Simulation summary

| Compound | Symmetry | Method | Absorptive part of the interband relative permittivity at 0.5 eV | Absorptive part of the interband relative permittivity at 0.75 eV | Absorptive part of the interband relative permittivity at 1 eV | Absorptive part of the interband relative permittivity at 1.25 eV | Absorptive part of the interband relative permittivity at 1.5 eV | Absorptive part of the interband relative permittivity at 2 eV |
|---|---|---|---|---|---|---|---|---|
| orthorhombic Sr2RhIrN2 | No. 47 | DFT-r2SCAN | 22 | 16 | 9.0 | 6.9 | 6.9 | 4.0 |